r2SCAN predicts that monoclinic Sr2EuNbO6 (space group P2_1/c) has a magnetisation of 0.48 T.

r2SCAN predicts that tetragonal ScTaSn (space group P4/nmm) has a magnetisation of 0.075 T and a spin polarisation at Fermi level of 24 %.

r2SCAN gives triclinic Ba4GaSn (space group P-1) a magnetisation of 0.040 T and a spin polarisation at Fermi level of 46 %.

r2SCAN predicts that tetragonal CeGdCu2O2Se2 (space group P4mm) has a magnetisation of 0.51 T.